{"compound": "a-In2O3", "system": "In atom (bonded to 4 O; 2.78 Å from the defect) at interstitial H (charge -1; as H on metal; nearest metals In at 1.9 Å, In at 2.8 Å, In at 2.8 Å, In at 3.1 Å and In at 3.5 Å)", "method": "LAK on r2SCAN geometries", "remark": "such values missed their lab check, which had only other elements; a learned potential made the glass; usually not the lowest form at this charge; the sign means little, as η is near 1", "C_Q(¹¹⁵In) [MHz]": -286}
{"compound": "amorphous phase of In-Ga-Zn-O with 3:1:1 cation stoichiometry", "system": "In atom (bonded to 4 O and 1 H; to 5 O without the defect; 1.93 Å from the defect) at an O vacancy holding one H (charge -1; as H on metal; the missing O was bonded to 2 In, 1 Ga and 1 Zn; nearest metals Zn at 2.0 Å, Ga at 2.1 Å, In at 2.3 Å, In at 2.5 Å and In at 3.2 Å)", "method": "DFT-r2SCAN", "remark": "such values missed their lab check, which had only other elements; a learned potential made the glass; it may ionize in a larger cell; metals trap two of the electrons, and in HSE06 such forms are almost never as stable as charge +1", "C_Q(¹¹⁵In) [MHz]": -216, "EFG tensor asymmetry": 0.50}
{"compound": "a-InZnO (In:Zn = 5:1)", "system": "In atom (bonded to 6 O at 2.04 to 2.36 Å), defect-free quenched configuration #3", "method": "LAK on r2SCAN geometries", "remark": "such values missed their lab check, which had only other elements; a learned potential made the glass", "C_Q(¹¹⁵In) [MHz]": -187}
{"compound": "a-InZnO (In:Zn = 2:1)", "system": "In atom (bonded to 6 O; 3.84 Å from the defect) at an O vacancy (charge +2; the missing O was bonded to 3 In and 1 Zn; nearest metals In at 2.0 Å, Zn at 2.4 Å, In at 2.5 Å, In at 2.6 Å and Zn at 3.2 Å)", "method": "LAK on r2SCAN geometries", "remark": "such values missed their lab check, which had only other elements; a learned potential made the glass", "C_Q(¹¹⁵In) [MHz]": 176}
{"compound": "amorphous In-Zn oxide (In:Zn = 1:2)", "system": "In atom (bonded to 5 O and 1 H; to 6 O without the defect; 2.13 Å from the defect) at an O vacancy holding one H (charge -1; as H on metal; the missing O was bonded to 3 In and 2 Zn; nearest metals In at 1.8 Å, Zn at 2.1 Å, In at 2.3 Å, In at 2.8 Å and Zn at 2.9 Å)", "method": "HSE06 on r2SCAN geometries", "remark": "such values missed their lab check, which had only other elements; a learned potential made the glass; it may ionize in a larger cell; metals trap two of the electrons, and in HSE06 such forms are almost never as stable as charge +1", "C_Q(¹¹⁵In) [MHz]": 198}
{"compound": "amorphous phase of In-Ga-Zn-O with 2:1:1 cation stoichiometry", "system": "In atom (bonded to 6 O at 2.08 to 2.58 Å), defect-free quenched configuration #8", "method": "LAK on r2SCAN geometries", "remark": "such values missed their lab check, which had only other elements; a learned potential made the glass", "C_Q(¹¹⁵In) [MHz]": 232}
{"compound": "amorphous phase of In-Ga-Zn-O with 5:1:6 cation stoichiometry", "system": "In atom (with a share of the trapped electrons; neighbours O at 2.11, 2.12 and 2.20 Å; nearest metal Zn at 3.06 Å; 1.71 Å from the defect) at an O vacancy with one H 2.7 Å away (charge -1; as H on metal; the missing O was bonded to 2 In and 2 Zn; the metals nearest to the vacant site are In at 1.7 Å, Zn at 1.9 Å, In at 2.0 Å, Zn at 2.7 Å and Ga at 3.6 Å)", "method": "HSE06 on r2SCAN geometries", "remark": "such values missed their lab check, which had only other elements; a learned potential made the glass; it may ionize in a larger cell; metals trap two of the electrons, and in HSE06 such forms are almost never as stable as charge +1", "C_Q(¹¹⁵In) [MHz]": -361, "EFG tensor asymmetry": 0.36}
{"compound": "InGaZnO4 (amorphous, low density, 5.24 g/cm³)", "system": "In atom (bonded to 5 O; to 6 O without the defect; 3.37 Å from the defect) at an O vacancy with one H 3.9 Å away (charge -1; as H on metal; the missing O was bonded to 2 In and 1 Ga; the metals nearest to the vacant site are In at 1.6 Å, In at 2.0 Å, In at 2.9 Å, In at 3.5 Å and Ga at 3.5 Å)", "method": "HSE06 on r2SCAN geometries", "remark": "such values missed their lab check, which had only other elements; a learned potential made the glass; metals trap two of the electrons, and in HSE06 such forms are almost never as stable as charge +1", "C_Q(¹¹⁵In) [MHz]": 298}
{"compound": "amorphous phase of In-Ga-Zn-O with 10:1:1 cation stoichiometry", "system": "In atom (bonded to 6 O; 2.60 Å from the defect) at interstitial H (charge +1; as a hydroxyl; nearest metals In at 2.5 Å, In at 2.6 Å, In at 2.6 Å, In at 2.7 Å and In at 3.2 Å)", "method": "LAK on r2SCAN geometries", "remark": "such values missed their lab check, which had only other elements; a learned potential made the glass; the sign means little, as η is near 1", "C_Q(¹¹⁵In) [MHz]": 67}
{"compound": "amorphous phase of In-Ga-Zn-O with 3:2:1 cation stoichiometry", "system": "In atom (bonded to 5 O; to 6 O without the defect; 2.42 Å from the defect) at an O vacancy (charge +2; the missing O was bonded to 2 In and 1 Ga; nearest metals Ga at 2.1 Å, In at 2.4 Å, In at 2.4 Å, In at 3.5 Å and Ga at 3.7 Å)", "method": "HSE06 on r2SCAN geometries", "remark": "such values missed their lab check, which had only other elements; a learned potential made the glass", "C_Q(¹¹⁵In) [MHz]": 292}
{"compound": "amorphous phase of In-Ga-Zn-O with 1:4:1 cation stoichiometry", "system": "In atom (bonded to 5 O; 3.74 Å from the defect) at interstitial H (charge -1; as H on metal; nearest metals Ga at 1.6 Å, Zn at 2.4 Å, Ga at 2.8 Å, Zn at 2.9 Å and Ga at 3.0 Å)", "method": "HSE06 on r2SCAN geometries", "remark": "such values missed their lab check, which had only other elements; a learned potential made the glass; usually not the lowest form at this charge", "C_Q(¹¹⁵In) [MHz]": -286}
{"compound": "amorphous phase of In-Ga-Zn-O with 1:3:2 cation stoichiometry", "system": "In atom (bonded to 5 O; 3.88 Å from the defect) at interstitial H (charge +1; as a hydroxyl; nearest metals Zn at 2.3 Å, In at 2.6 Å, Ga at 2.8 Å, Zn at 2.9 Å and Ga at 2.9 Å)", "method": "HSE06 on r2SCAN geometries", "remark": "such values missed their lab check, which had only other elements; a learned potential made the glass; includes a lasting rearrangement of the glass; the sign means little, as η is near 1", "C_Q(¹¹⁵In) [MHz]": -206}
{"compound": "amorphous phase of In-Ga-Zn-O with 1:2:1 cation stoichiometry", "system": "In atom (bonded to 5 O; 3.64 Å from the defect) at an O vacancy holding two H (charge +2; as one H on metal and a hydroxyl; the missing O was bonded to 2 Ga and 1 Zn; nearest metals Ga at 1.6 Å, Zn at 2.7 Å, Ga at 2.8 Å, Ga at 2.8 Å and Ga at 3.1 Å)", "method": "HSE06 on r2SCAN geometries", "remark": "such values missed their lab check, which had only other elements; a learned potential made the glass", "C_Q(¹¹⁵In) [MHz]": 144}
{"compound": "a-InGaO (In:Ga = 3:1)", "system": "In atom (bonded to 4 O and 1 H; to 5 O without the defect; 1.91 Å from the defect) at an O vacancy holding one H (charge +1; as H on metal; the missing O was bonded to 3 In and 1 Ga; nearest metals In at 2.0 Å, In at 2.1 Å, Ga at 2.1 Å, In at 2.7 Å and Ga at 3.7 Å)", "method": "LAK on r2SCAN geometries", "remark": "such values missed their lab check, which had only other elements; a learned potential made the glass", "C_Q(¹¹⁵In) [MHz]": 133}
{"compound": "amorphous In-Ga-Zn oxide (In:Ga:Zn = 3:1:2)", "system": "In atom (bonded to 5 O; to 6 O without the defect; 2.26 Å from the defect) at an O vacancy (charge 0; the missing O was bonded to 3 In and 1 Ga; nearest metals In at 1.9 Å, In at 2.1 Å, In at 2.3 Å, Ga at 2.9 Å and Zn at 3.3 Å)", "method": "HSE06 on r2SCAN geometries", "remark": "such values missed their lab check, which had only other elements; a learned potential made the glass", "C_Q(¹¹⁵In) [MHz]": -181}
{"compound": "amorphous phase of In-Ga-Zn-O with 5:1:3 cation stoichiometry", "system": "In atom (with a share of the trapped electrons; neighbours O at 2.16, 2.17 and 2.57 Å; H at 1.74 Å; nearest metal In at 2.76 Å; 1.53 Å from the defect) at an O vacancy with one H 2.4 Å away (charge -1; as H on metal; the missing O was bonded to 2 In, 1 Ga and 1 Zn; the metals nearest to the vacant site are In at 1.5 Å, In at 1.8 Å, Zn at 2.6 Å, Ga at 2.9 Å and Zn at 3.7 Å)", "method": "DFT-r2SCAN", "remark": "such values missed their lab check, which had only other elements; a learned potential made the glass; it may ionize in a larger cell; metals trap two of the electrons, and in HSE06 such forms are almost never as stable as charge +1", "C_Q(¹¹⁵In) [MHz]": -384, "EFG tensor asymmetry": 0.60}
{"compound": "amorphous phase of In-Ga-Zn-O with 2:1:3 cation stoichiometry", "system": "In atom (bonded to 6 O; 3.45 Å from the defect) at an O vacancy holding one H (charge +1; as H on metal; the missing O was bonded to 3 In and 1 Zn; nearest metals In at 2.0 Å, Zn at 2.3 Å, In at 2.4 Å, In at 2.5 Å and Zn at 2.8 Å)", "method": "HSE06 on r2SCAN geometries", "remark": "such values missed their lab check, which had only other elements; a learned potential made the glass", "C_Q(¹¹⁵In) [MHz]": -239}
{"compound": "amorphous phase of In-Ga-Zn-O with 4:1:1 cation stoichiometry", "system": "In atom (bonded to 5 O; 3.48 Å from the defect) at an O vacancy (charge +2; the missing O was bonded to 2 In and 1 Ga; nearest metals Ga at 2.2 Å, In at 2.3 Å, In at 2.4 Å, Zn at 3.0 Å and In at 3.0 Å)", "method": "HSE06 on r2SCAN geometries", "remark": "such values missed their lab check, which had only other elements; a learned potential made the glass; includes a lasting rearrangement of the glass; the sign means little, as η is near 1", "C_Q(¹¹⁵In) [MHz]": -159}
{"compound": "a-InZnO (In:Zn = 1:1)", "system": "In atom (bonded to 6 O at 2.11 to 2.30 Å), defect-free quenched configuration #6", "method": "LAK on r2SCAN geometries", "remark": "such values missed their lab check, which had only other elements; a learned potential made the glass", "C_Q(¹¹⁵In) [MHz]": 197}
{"compound": "a-InGaO (In:Ga = 1:1)", "system": "In atom (bonded to 5 O; 3.71 Å from the defect) at an O vacancy holding one H (charge +1; as H on metal; the missing O was bonded to 3 Ga; nearest metals Ga at 1.7 Å, Ga at 2.0 Å, Ga at 2.3 Å, Ga at 3.3 Å and In at 3.5 Å)", "method": "DFT-r2SCAN", "remark": "such values missed their lab check, which had only other elements; a learned potential made the glass", "C_Q(¹¹⁵In) [MHz]": -224, "EFG tensor asymmetry": 0.85}
{"compound": "amorphous phase of In-Ga-Zn-O with 2:1:2 cation stoichiometry", "system": "In atom (bonded to 4 O; 3.36 Å from the defect) at interstitial H (charge -1; as a hydroxyl; nearest metals Zn at 2.5 Å, In at 2.8 Å, In at 3.0 Å, In at 3.1 Å and Zn at 3.2 Å)", "method": "DFT-r2SCAN", "remark": "such values missed their lab check, which had only other elements; a learned potential made the glass; metals trap two of the electrons, and in HSE06 such forms are almost never as stable as charge +1", "C_Q(¹¹⁵In) [MHz]": 227, "EFG tensor asymmetry": 0.70}
{"compound": "a-InGaO (In:Ga = 1:2)", "system": "In atom (bonded to 6 O at 2.07 to 2.50 Å), defect-free quenched configuration #3", "method": "r2SCAN with semicore states", "remark": "such values missed their lab check, which had only other elements; a learned potential made the glass", "C_Q(¹¹⁵In) [MHz]": -268}
{"compound": "a-InGaO (In:Ga = 2:1)", "system": "In atom (bonded to 5 O; to 6 O without the defect; 2.57 Å from the defect) at an O vacancy (charge +2; the missing O was bonded to 3 In and 1 Ga; nearest metals In at 2.4 Å, Ga at 2.5 Å, In at 2.5 Å, In at 2.6 Å and Ga at 3.3 Å)", "method": "DFT-r2SCAN", "remark": "such values missed their lab check, which had only other elements; a learned potential made the glass; includes a lasting rearrangement of the glass; the sign means little, as η is near 1", "C_Q(¹¹⁵In) [MHz]": 172, "EFG tensor asymmetry": 0.91}
{"compound": "a-InZnO (In:Zn = 1:5)", "system": "In atom (bonded to 6 O at 2.11 to 2.44 Å), defect-free quenched configuration #5", "method": "r2SCAN with semicore states", "remark": "such values missed their lab check, which had only other elements; a learned potential made the glass", "C_Q(¹¹⁵In) [MHz]": 128}